bare RuAl(110), N atom (bonded to 2 C and Hf) of intact adsorbed HfCp(NMe2)3, coverage 1.00 per nm²
functional: r²SCAN ΔSCF on r²SCAN+rVV10 geometries
remark: not checked against measurements; partly dissociated, with a bond stretched by over 18%; at best metastable, as a reacted form is lower
initial-state part of the N 1s shift (relative to N bonded to 2 C and Hf in gaseous HfCp(NMe2)3, a mean over 3 such atoms, after adding the adsorbate-free surface's work function): 1.21 eV

uncovered (111) face of CoSi₂ with a terminal silicon–cobalt–silicon trilayer, N atom (bonded to 2 C and Al) of intact adsorbed Al(NMe2)3, adsorption density 0.91 nm⁻²
functional: r²SCAN ΔSCF on r²SCAN+rVV10 geometries
remark: not checked against measurements
initial-state part of the N 1s shift (relative to N bonded to 2 C and Al in gaseous Al(NMe2)3, after adding the adsorbate-free surface's work function): 1.02 eV

Si₃N₄/GaN stack with interfaces on the polar GaN faces, N atom (bonded to 3 Si at 1.71 to 1.78 Å; 4.8 Å from the defect's centre; 5.3 Å into the amorphous Si3N4 from the interface at the N face (000-1) of GaN) at an N vacancy (charge 0; spin moment 1 μB; 5.1 Å into the amorphous Si3N4 from the interface at the Ga face (0001) of GaN) in a stack
functional: PBEsol ΔSCF on HSE06 geometries
remark: atoms' shifts narrowly missed their lab check; one small model of the interface; includes a wider rearrangement of the stack; atoms move off their sites; a lower structure may be missing; includes this model's interface dipole
initial-state part of the N 1s shift (relative to the mean line inside the GaN without the defect): -1.00 eV
final-state (screening) part of the N 1s shift (relative to the mean line inside the GaN without the defect): 0.82 eV